Compound  Space group  Case  experimental value  Method  Remark  Electron effective mass m* [m0]
C₄H₁₂CuN₂O₄  P2₁/c, no. 14  under 1 GPa  -  mTASK  doubtful: the run may have ended in a false, metastable or unconverged electronic or spin state  6.16
GeBi2Sb2Te7  P-3m1  -  -  LDA  doubtful: the gap is so narrow that the bands may be inverted  0.09
Hf₂La₂O₅Se₂  I4/mmm, no. 139  -  -  r2SCAN  -  0.60
Al₂SSe₂  Cc, no. 9  +0.5% [001] uniaxial strain  -  GLLB-SC  -  0.28
C₁₂O₁₂Ru₄S₄  I-43m, no. 217  under 1.5 GPa  -  rVV10  -  3.00
zinc-blende ZnTe  -  +1.12% [110]/[001] shear strain  unstrained ZnTe (F-43m): electron mass 0.116 m_e (magneto-optical)  HSE06  -  0.11
orthorhombic tridymite (SiO₂)  C222₁, no. 20  -  SiO2 (amorphous): electron mass 0.5 m_e (film, tunnelling effective mass, thermally grown thin oxide, Fowler-Nordheim tunnelling)  PBEsol  -  0.55
C8H10FNO  P-1  -  -  rVV10  -  3.44